DFT results

The band of the O-H stretch of weakly hydrogen-bonded OH bonded to Si (the lower in wavenumber of 2 such; one mode per cell) at the reacting site before the step O-H* + Hf(MeCp)2Me(OMe) → O-Hf(MeCp)2(OMe)* + CH4 on hydroxylated α-cristobalite SiO2(101) (single silanols, 4.9 OH/nm²) (cell covering 1.6 square nanometres) was studied in r2SCAN+rVV10 (remark: such values missed their lab check in r2SCAN+rVV10), where its harmonic frequency equals 3697 cm-1 and its harmonic band position after H → D exchange equals 2693 cm-1.

The H–Si complex (H_i–Si_As) in zincblende boron arsenide (charge 0, Cs symmetry, local vibrational mode: the highest of 9, mainly a stretch of B-H) was studied in DFT-r2SCAN (remark: rough, as the stretch pulls hard on its neighbours), where its harmonic vibrational frequency equals 2602 cm-1, its ω_harm (64-site cell, 1 k-point) equals 2620 cm-1, its harmonic frequency with the defect's H replaced by D equals 1876 cm-1 and its harmonic local vibrational mode (LVM) frequency with B-10 instead of B-11 at a site 1.22 Å away from the defect's H atom equals 2607 cm-1.

The H–W complex (H_i–W_Hf) in ordered Hf0.5Zr0.5O2 [Pc] (polar orthorhombic phase, Hf and Zr in alternate (001) planes, charge -2, C1 symmetry, local vibrational mode: the 3rd highest of 3) was studied in DFT-r2SCAN (remark: may lie within the host's longitudinal optical band), where its harmonic vibrational frequency equals 801 cm-1 and its harmonic vibrational wavenumber after ¹⁶O → ¹⁸O isotopic substitution of one O atom near the defect equals 797 cm-1.

Within rev-vdW-DF2, the band of the O-H stretch of OH bonded to Hf (one mode per cell) at the reacting site before the step O-H* + GaEt3 → O-GaEt2* + C2H6 on OH-covered monoclinic HfO2(-111) (2.3 terminal OH nm⁻², 2.3 bridging OH nm⁻²) (cell covering 1.3 square nanometres) (remark: such values missed their lab check in r2SCAN+rVV10) is found to have a harmonic frequency of 3684 cm-1.